{"compound": "CsIn5S8", "space_group": "C2/m, no. 12", "method": "r2SCAN", "calculated bandgap [eV]": 1.91}
{"compound": "Sr3AuZr4(AsO4)8", "space_group": "P1, no. 1", "method": "PBEsol", "ΔEf [eV per atom]": -2.04}
{"compound": "palladous nitrate (Pd(NO3)2)", "space_group": "P2_1/c, no. 14", "system": "fluorine atom occupying an oxygen lattice site", "method": "the study of a defect in HSE06 (with r2SCAN+rVV10's lattice and size correction)", "HSE06 defect acceptor level above the VBM [eV]": 1.98, "distance of the deepest charge transition level from the closer band edge, calculated with HSE06 [eV]": 1.61, "dopant donor ionisation energy from the conduction-band edge calculated with HSE06 [eV]": 3.35}
{"compound": "Ba3Si2As4", "space_group": "C2/c", "method": "HSE06 with spin-orbit coupling", "calculated bandgap [eV]": 1.35}
{"compound": "Zr6Sn2O", "space_group": "P4/mnc, no. 128", "system": "(001) slab", "method": "r2SCAN", "surface formation energy [J/m^2]": 1.46}
{"compound": "Hf4BN2", "space_group": "C2/m, no. 12", "system": "(001) slab, slab: large", "method": "RPBE", "E_ads(H) from RPBE [eV]": -1.23, "E_ads(Cl) from RPBE [eV]": -3.10, "difference in energy of adsorption (H minus Cl) at the GGA-RPBE level [eV]": 1.87}
{"compound": "ZnInAsTe", "space_group": "Pmn2_1, no. 31", "method": "r2SCAN+rVV10", "volume per atom [Å³/atom]": 28.2}
{"compound": "scandium oxyiodide (ScOI)", "space_group": "Pmmn, no. 59", "method": "r2SCAN+rVV10", "calculated bandgap [eV]": 2.26}
{"compound": "NbW2Mo", "space_group": "Immm, no. 71", "method": "r2SCAN", "shear modulus G [GPa]": 122, "tensile modulus [GPa]": 319}
{"compound": "Pd2Cu5", "space_group": "Cmmm, no. 65", "method": "r2SCAN+rVV10", "calculated bandgap [eV]": 0.00}
{"compound": "Si15AsF64", "space_group": "P-43m, no. 215", "method": "HSE06", "calculated bandgap [eV]": 2.30}
{"compound": "Bi3PdTa12O36", "space_group": "P1, no. 1", "method": "HSEsol", "ΔEf [eV per atom]": -2.60}
{"compound": "Ca3CePt4", "space_group": "I4/mmm, no. 139", "system": "(100) slab", "method": "the study of a molecule's splitting in DFT (r2SCAN, on a path from the gas that only a learned potential relaxed)", "remark": "on (100)", "H2S dissociation barrier starting from the gas-phase molecule at the r2SCAN level [eV]": 0.00}
{"compound": "Ti7Sn3O20", "space_group": "Cmmm", "method": "evGW0 from r2SCAN", "evGW0 direct band gap [eV]": 3.79}
{"compound": "rutile GeO2", "space_group": "P42/mnm", "method": "TASK", "calculated smallest vertical gap minus fundamental gap at the TASK level [eV]": 0.00}
{"compound": "Sr7CdMn4Sb4O24", "space_group": "P1, no. 1", "method": "HSE06", "remark": "the magnetic order is undecided", "maximum local magnetic moment [μ_B]": 3.29, "magnetization [T]": 0.38, "ferromagnetic stabilization energy relative to the lowest competing magnetic order [meV per magnetic atom]": 1}
{"compound": "Ti3C2", "space_group": "P-3m1, no. 164", "system": "(0001) slab", "method": "r2SCAN", "surface formation energy [J/m^2]": 1.85}
{"compound": "Ba4Nb2O9", "space_group": "P63/m", "method": "HSE06", "calculated minimum direct band gap [eV]": 5.22, "calculated Eg^SOC [eV]": 5.22, "density ρ [g/cm3]": 5.52, "energy relative to competing phases [meV atom⁻¹]": -23}
{"compound": "Ra3Te2O9", "space_group": "P6_3/mmc, no. 194", "method": "r2SCAN", "volume per atom [Å³/atom]": 16.3}
{"compound": "Fe2In2S5", "space_group": "P2/c, no. 13", "method": "r2SCAN+rVV10", "shear modulus G [GPa]": 17, "tensile modulus [GPa]": 44}
{"compound": "Pd5B", "space_group": "P2_1/c, no. 14", "system": "(100) slab", "method": "RPBE", "work function Φ [eV]": 4.58}
{"compound": "LaTa2Ir2", "space_group": "I4/mmm, no. 139", "system": "(105) slab", "method": "r2SCAN", "surface formation energy [J/m^2]": 1.91}
{"compound": "Mg2AgIn", "space_group": "P4/mmm", "method": "r2SCAN", "ΔEf [eV per atom]": -0.16}
{"compound": "TlIn2GaSe4", "space_group": "I222, no. 23", "method": "r2SCAN", "volume per atom [Å³/atom]": 27.5}
{"compound": "NaInS2", "space_group": "R-3m, no. 166", "method": "HSE06+D3", "calculated minimum direct band gap [eV]": 3.13, "calculated Eg^SOC [eV]": 2.88, "density ρ [g/cm3]": 4.23, "energy relative to competing phases [meV atom⁻¹]": -87, "experiment": "band gap 2.3 eV"}
{"compound": "LaPt3Al2", "space_group": "P6/mmm, no. 191", "system": "boron interstitial defect", "method": "r2SCAN", "volume change on inserting one B atom [Å3]": 12.5, "change in the cell's net magnetic moment due to a single boron interstitial [μ_B]": 0.00}
{"compound": "AgTe5", "space_group": "Cmcm, no. 63", "method": "r2SCAN+rVV10", "elongation of the Wulff shape": 1.05, "Wulff shape flatness": 1.26, "area fraction of the dominant facet family in the Wulff shape [%]": 21, "average surface energy of the equilibrium crystal shape [J/m^2]": 0.343, "5 nm particle formation energy [eV per atom]": 0.082, "Wulff crystal sphericity": 0.94}
{"compound": "Nb3SnH", "space_group": "Ama2, no. 40", "method": "r2SCAN", "density ρ [g/cm3]": 8.57, "energy relative to competing phases [meV atom⁻¹]": -30, "cohesive energy [eV per atom]": 5.27, "N(EF) [per eV per atom]": 0.28}
{"compound": "hcp Fe", "space_group": "P63/mmc", "method": "r2SCAN", "ΔEf [eV per atom]": 0.17}
{"compound": "In5P3Te3", "space_group": "Pmm2, no. 25", "method": "HSE06", "calculated minimum direct band gap [eV]": 0.31}
{"compound": "SrAgSF", "space_group": "P4/nmm", "method": "r2SCAN+rVV10", "calculated bandgap [eV]": 1.70}
{"compound": "SrAg9Zn2", "space_group": "I4_1/amd, no. 141", "system": "(210) slab", "method": "r2SCAN", "r²SCAN adsorption energy of H2O [eV]": -0.84, "r²SCAN adsorption energy of NH3 [eV]": -0.90, "r²SCAN relative adsorption energy ΔΔE_ads(H2O − NH3) [eV]": 0.062}